- hexagonal tungsten monocarbide, +2.4% strain along [0001], no Poisson relaxation: SevenNet-0 (machine-learned potential) (remark: without LO-TO splitting) highest optical phonon frequency at Γ 422 cm-1